Task: estimate the ωB97M(2)//PBE0-D3(BJ) result for the gas-phase reaction Si(nPr)Cl3 + NH3 → SiCl3(NH2) + C3H8 (remark: not checked against measurements; the barrier from the reactants' complex may be much higher).
Answer: Δ‡H (one step, 298 K, from separated reactants) 214.3 kJ mol⁻¹

Q: What does PBE0-D3(BJ)//ωB97X-D3(BJ) give for gas-phase ligand exchange between VOCl3 and AlH3 to form VH(O)Cl2 and AlH2Cl (remark: not checked against measurements; the saddle lies below the separated products)?
A: The enthalpy of activation at 298 K (singlet pathway, from separated reactants) is -57.1 kJ mol⁻¹.

Task: estimate the ωB97M(2)//PBE0-D3(BJ) result for the gas-phase reaction Hf(NEt2)4 → Hf(NHEt)(NEt2)3 + C2H4 (remark: not checked against measurements).
Answer: one-step enthalpy of the transition state relative to the reactants at 298 K 265.6 kJ mol⁻¹

Task: estimate the PW6B95-D3(BJ)//ωB97X-D3(BJ) result for the gas-phase reaction NH3 + SiF(OSiH3)3 → HF + Si(NH2)(OSiH3)3 (second reactant: a molecular model of a fluoride; surface modeled: silica) (remark: not checked against measurements).
Answer: enthalpy of activation at 298 K (singlet pathway, from separated reactants) 88.2 kJ mol⁻¹

Task: estimate the CCSD(T)//ωB97M-V result for the gas-phase reaction Ta(O)Et3 → Ta(O)HEt2 + C2H4 (remark: not checked against measurements; the saddle lies below the separated products).
Answer: one-step enthalpy of the transition state relative to the reactants at 298 K 115.0 kJ mol⁻¹

Q: What does r²SCAN-D4//PBE0-D3(BJ) give for the gas-phase reaction BiMe3 + H2O → BiMe2(OH) + CH4 (remark: not checked against measurements; the barrier from the reactants' complex may be much higher)?
A: The Δ‡H (one step, 298 K, from separated reactants) is 130.9 kJ mol⁻¹.

Q: What does r²SCAN-D4//ωB97X-D3(BJ) give for the gas-phase silylation Rh(CH2CHCH2)3 + SiH2Cl2 → Rh(CH2CHCH2)2(SiHCl2) + CH3CHCH2 (remark: not checked against measurements)?
A: The enthalpy of activation at 298 K (singlet pathway, from separated reactants) is 27.0 kJ mol⁻¹.

Task: estimate the ωB97M-V//ωB97X-D3(BJ) result for gas-phase ligand exchange between SiH3N(CH3)2 and SiH2I2 to form SiH3I and SiH2IN(CH3)2 (remark: not checked against measurements).
Answer: enthalpy of activation at 298 K (singlet pathway, from separated reactants) 44.6 kJ mol⁻¹

Q: What does PW6B95-D3(BJ)//ωB97X-D3(BJ) give for the gas-phase reaction WF6 + SiH(NH2)3 → WHF5 + SiF(NH2)3 (second reactant: a molecular model of a hydride on nitride; surface modeled: silicon nitride) (remark: not checked against measurements; part of the path wasn't followed, so the barrier may be higher)?
A: The enthalpy of activation at 298 K (singlet pathway, from separated reactants) is 37.5 kJ mol⁻¹.

Task: estimate the PW6B95-D3(BJ)//ωB97X-D3(BJ) result for the gas-phase abstraction Ir(EtCp)(chd) + CH3 → Ir(cyclo[CH2CHCHCHCHCH])(EtCp) + CH4 (chd: 1,3-cyclohexadiene) (remark: the same calculation in ωB97M-V missed its lab check on activation energies).
Answer: activation enthalpy ΔH‡ at 298 K for the doublet pathway from isolated reactants 22.2 kJ mol⁻¹

Task: estimate the PW6B95-D3(BJ)//ωB97X-D3(BJ) result for the vapor-phase conversion of HfCl4 and CH3 into HfCl3 and CH3Cl by an abstraction mechanism (remark: the same calculation in ωB97M-V missed its lab check on activation energies; the saddle lies below the separated products; strong spin-orbit coupling is left out).
Answer: activation enthalpy ΔH‡ at 298 K for the doublet pathway from isolated reactants 107.0 kJ mol⁻¹

Q: What does ωB97M(2)//PBE0-D3(BJ) give for the gas-phase reaction MoBr4 + NH3 → MoBr3(NH2) + HBr (remark: not checked against measurements; the barrier from the reactants' complex may be much higher)?
A: The Δ‡H (one step, 298 K, from separated reactants) is 68.9 kJ mol⁻¹.

Task: estimate the PBE0-D3(BJ)//ωB97X-D3(BJ) result for the gas-phase abstraction WH2Cp2 + Cl → WHCp2 + HCl (remark: the same calculation in ωB97M-V missed its lab check on activation energies; the saddle lies below the separated products; strong spin-orbit coupling is left out).
Answer: activation enthalpy ΔH‡ at 298 K for the doublet pathway from isolated reactants -143.2 kJ mol⁻¹

Task: estimate the ωB97M-V//ωB97X-D3(BJ) result for the gas-phase reaction HfCp2Cl2 + SiH(NH2)3 → HfHCp2Cl + SiCl(NH2)3 (second reactant: a molecular model of a hydride on nitride; surface modeled: silicon nitride) (remark: not checked against measurements).
Answer: enthalpy of activation at 298 K (singlet pathway, from separated reactants) 76.4 kJ mol⁻¹

Q: What does ωB97M-V//ωB97X-D3(BJ) give for the gas-phase reaction SiCl(CH3)3 + SiH(OSiH3)3 → SiH(CH3)3 + SiCl(OSiH3)3 (second reactant: a molecular model of a hydride; surface modeled: silica) (remark: not checked against measurements)?
A: The enthalpy of activation at 298 K (singlet pathway, from separated reactants) is 164.3 kJ mol⁻¹.

Q: What does PBE0-D3(BJ)//ωB97X-D3(BJ) give for the gas-phase oxidative addition MoCp2 + Si2H6 → Mo(SiH3)2Cp2 (remark: the same calculation in ωB97M-V missed its lab check on activation energies)?
A: The activation enthalpy ΔH‡ at 298 K for the triplet pathway from isolated reactants is 29.6 kJ mol⁻¹.

Task: estimate the PBE0-D3(BJ) result for the gas-phase reaction V(NMe2)4 + HF → VF(NMe2)3 + HNMe2 (remark: not checked against measurements; the reactants first form a complex; the barrier from the reactants' complex may be much higher).
Answer: Δ‡H (one step, 298 K, from separated reactants) -38.3 kJ mol⁻¹ and Eyring activation entropy of one step at 298 K and 1 bar, with separated reactants as reference -150 J/(mol K)

Task: estimate the CCSD(T)//ωB97X-D3(BJ) result for gas-phase ligand exchange between SiH(CH3)3 and AlCl3 to form SiHCl(CH3)2 and Al(CH3)Cl2 (remark: not checked against measurements).
Answer: enthalpy of activation at 298 K (singlet pathway, from separated reactants) 118.7 kJ mol⁻¹

Q: What does ωB97M-V//PBE0-D3(BJ) give for the gas-phase reaction PH2(OMe) → PH + MeOH (remark: not checked against measurements; the products need a change of spin)?
A: The one-step enthalpy of the transition state relative to the reactants at 298 K is 266.4 kJ mol⁻¹, the Gibbs free energy of activation at 298 K and 1 bar (one step) is 264 kJ mol⁻¹, the Gibbs free energy of activation at 500 K and 1 bar (one step) is 263 kJ mol⁻¹ and the Gibbs free energy of activation at 700 K and 1 bar (one step) is 261 kJ mol⁻¹.

Q: What does PBE0-D3(BJ)//ωB97X-D3(BJ) give for gas-phase ligand exchange between InCl3 and SiH2Cl2 to form InHCl2 and SiHCl3 (remark: not checked against measurements)?
A: The enthalpy of activation at 298 K (singlet pathway, from separated reactants) is 57.5 kJ mol⁻¹.

Task: estimate the ωB97M-V//ωB97X-D3(BJ) result for the abstraction RuF5(g) + H(g) → RuF4(g) + HF(g) (remark: this method missed its lab check on activation energies).
Answer: activation enthalpy at 298 K (from separated reactants, quintet path) -28.9 kJ/mol

Q: What does RPBE//PBE0-D3(BJ) give for the gas-phase reaction Al(CH3CH(CH3)O)Cl2 → AlHCl2 + CH3C(CH3)O (remark: the same calculation in ωB97M-V missed its lab check on main-group barriers; the saddle lies below the separated products)?
A: The Eyring activation enthalpy at 298 K (single step) is 102.4 kJ mol⁻¹.

Task: estimate the PBE0-D3(BJ) result for the gas-phase reaction Ti(vinyl)(NMe2)3 → TiH(NMe2)3 + C2H2 (remark: not checked against measurements).
Answer: one-step enthalpy of the transition state relative to the reactants at 298 K 209.1 kJ mol⁻¹ and entropy of activation at 298 K and 1 bar (one step) -11 J/(mol K)

Task: estimate the r²SCAN-D4//PBE0-D3(BJ) result for the gas-phase reaction CH2CHCHCCH2 → CH2CCHCCH + H2 (remark: the same calculation in ωB97M-V missed its lab check on main-group barriers).
Answer: Eyring activation enthalpy at 298 K (single step) 329.0 kJ mol⁻¹